Simulation summary

* RuNbBa2O6 (Fm-3m, cubic): PW91 density of states within about 0.4 eV of the Fermi energy 0.317 states/eV per atom, spin polarization near the Fermi level -53.02 %, maximum atom-resolved spin moment 0.743 Bohr magnetons
* Mg2SeTe (Pmn21, orthorhombic), As atom occupying a Te lattice site (As_Te), 1 out of 8: DFT (r2SCAN) total magnetic moment per cell 0.999 Bohr magnetons, maximum atom-resolved spin moment 0.297 Bohr magnetons
* (10-10) Sn2AuLi surface (P-3m1, trigonal), 15.0 Å thick film: DFT (LDA) (remark: doubtful) work function Φ 4.10 eV
* NbTaScLuO8 (P2, monoclinic): DFT-PBE mean interatomic distance between scandium and its 6 nearest neighbouring atoms 2.152 angstrom
* InAlFe6C2 (Fm-3m, cubic): r2SCAN+rVV10 density of states within about 0.4 eV of the Fermi energy 0.710 states/eV per atom, spin polarization near the Fermi level -52.10 %, maximum atom-resolved spin moment 2.059 Bohr magnetons
* (001) V3TiO8 surface (Immm, orthorhombic), 9.8 Å thick film: DFT-PBE density of states within about 0.2 eV of the Fermi energy 0.389 states/eV per atom, spin polarization near the Fermi level 99.79 %, maximum atom-resolved spin moment 1.150 Bohr magnetons
* Al4GaP2Sb3 (R3m, rhombohedral): SevenNet-l3i5 (machine-learned potential) ΔHf -0.29 eV/atom
* (001) B1 zinc oxide surface, 4.3 Å thick film: DFT-PBEsol surface energy per unit area 0.75 J m⁻²
* GaSb (gallium antimonide), Si atom occupying a Sb lattice site (Si_Sb), 1 out of 16: DFT-PBEsol unit cell dimension a 6.072 angstrom, average distance from the dopant site to its 4 nearest neighbors 2.412 angstrom, per-atom volume change ΔV/V0 -1.968 %
* Ga3Ti2Hf3 (P63/mcm, hexagonal), neutral missing Ti atom (v_Ti), 32 atoms per supercell, pure elements as reference: DFT (r2SCAN) (remark: doubtful: it includes the strain energy of another functional's geometry) energy of formation 2.80 eV
* GdTl3 (Pm-3m): DFT-PBEsol (remark: doubtful) density of states within about 0.2 eV of the Fermi energy 0.491 states/eV per atom, spin polarization near the Fermi level -17.42 %
* GeSi5N8 (Pm, monoclinic), Al atom occupying a Si lattice site (Al_Si) (site 4 of 5), 20% Al substitution: HSEsol (remark: doubtful) total magnetic moment per cell 0.999 Bohr magnetons